Within r2SCAN with HSE06 band edges, a H interstitial in TaMgLaSrO6 in #7 is found to have a (1+/1-) defect level above the top of the valence band of 4.04 eV and a (1+/1-) defect level below the bottom of the conduction band of 1.76 eV. Within r2SCAN with HSE06 band edges, a Li-for-Hg substitution in BeHgSe2 in #33 (growth conditions giving the lowest defect formation energy) (remark: further charges may be stable) is found to have a defect formation energy with EF halfway between the VBM and CBM of -0.11 eV. Within r2SCAN+U+rVV10, the (4 0 1) surface plane of FeNF2 in #12 (outermost layer F, subsurface Fe) is found to have an outward displacement of the outermost F atoms relative to the slab centre of -0.50 Å. The (1 0 1) surface plane of TiGeO4 in #119 (outermost layer O, subsurface Ge, from the bulk band edges) was studied in r2SCAN, where its ionization potential equals 7.74 eV. Within r2SCAN with HSE06 band edges, a Cl-for-O substitution in Li4SeO5 in #15 (Wyckoff site 8f, x = 0.18, y = 0.33, z = 0.66, optimal growth conditions for forming this defect) is found to have a formation energy in the +1 charge state with the Fermi level at the valence band maximum of 0.25 eV, a formation energy in the 0 charge state with the Fermi level at the valence band maximum of 3.19 eV and a formation energy in the -1 charge state with the Fermi level at the valence band maximum of 6.71 eV. Dy on Mg's site in Mg2TeS in P3m1 (site 1a at 0 0 0) was studied in r2SCAN+rVV10 with HSE06 band edges (remark: further charges may be stable), where its PL FWHM (300 K, hole capture, initial charge 0) equals 0.39 eV. Sn4Te5 in #164 was studied in r2SCAN+rVV10, where its ΔEf equals -0.26 eV per atom. The (10-11) surface plane of Ga3Pd2Y in #191 (outermost layer a half-occupied layer of Ga, subsurface Pd) was studied in r2SCAN, where its surface energy equals 1.46 J m⁻².